First-principles data

At the harmonic transition-state theory on RPBE//rev-vdW-DF2 level, MoO2Br2* → MoO2Br* + Br* on Mo(110) precovered with 10.7 O/nm² (slab area 1.12 × 10⁻¹⁴ cm² per cell) (remark: the layer has a lower arrangement that the search missed; the barrier may be too high, as the path starts above the reactants' lowest state; the layer rearranges into a higher form than its reference, and a lower one may exist) shows a log10 of the reactive uptake coefficient at 300 °C, excluding site blocking by the layer of -4.8. According to harmonic transition-state theory on rev-vdW-DF2, the reaction RhCp(CO)2* → RhCp(CO)* + CO* on Rh(111) precovered with 1.3 (Cp) per nm² (slab area 1.57 × 10⁻¹⁴ cm² per cell) (remark: this method missed its lab check on clean surfaces' barriers; may be too fast, as any rise to the separated fragments isn't counted) has a log10 of the reactive uptake coefficient at 300 °C, excluding site blocking by the layer of 0.0. According to harmonic transition-state theory on r²SCAN+rVV10//rev-vdW-DF2, the reaction CH3CH2OH* → CH3CH2O* + H* on Ru(0001) precovered with 1.9 (Cp) per nm² (1.59 nm² cell) (remark: the same calculation in rev-vdW-DF2 missed its lab check on clean surfaces' barriers; any barrier to entering the layer is left out) has a log10 of the reactive uptake coefficient at 300 °C, excluding site blocking by the layer of -0.2. At the harmonic transition-state theory on r²SCAN+rVV10//rev-vdW-DF2 level, the reaction N2H4* → 2 NH2* on Ir(111) precovered with 1.9 (MeCp) per nm² (slab area 1.61 × 10⁻¹⁴ cm² per cell) (remark: the same calculation in rev-vdW-DF2 missed its lab check on clean surfaces' barriers; any barrier to entering the layer is left out) shows a log10 of the reactive uptake coefficient at 300 °C, excluding site blocking by the layer of 0.0.